[r2SCAN+rVV10] short-circuited Ag(111)/wurtzite GaN(0001)/Ag(111) capacitor, 8 cation planes thick, fcc Ag strained to fit the film, abrupt single-domain model, at the interface that the polarization points toward (remark: not checked against measurements): areal density of contacts from the film's Ga to the electrode's Ag = 22.8 per nm², shortest length of contacts from the film's Ga to the electrode's Ag = 2.60 Å, mean length of contacts from the film's Ga to the electrode's Ag = 2.81 Å